First-principles data

Crystal	Symmetry	System	Method	Remark	Result
ordered Al0.5In0.5	P4/mmm, No. 123	-	PBE	-	electronic density of states near the Fermi level (within about 0.2 eV) 0.432 states/eV per atom; mean Fermi velocity ⟨vF⟩ 14.47 10⁵ m/s
Ta3NbBi4	C2	-	PBEsol	-	formation energy from the elements 0.5 eV/atom
AgAl3	P-6m2	(11-20) surface, 13.0 Å film	LDA	doubtful	electronic density of states near the Fermi level (within about 0.2 eV) 0.470 states/eV per atom
pyrite-type osmium diselenide	-	-	r2SCAN	doubtful	electronic density of states near the Fermi level (within about 0.4 eV) 0.062 states/eV per atom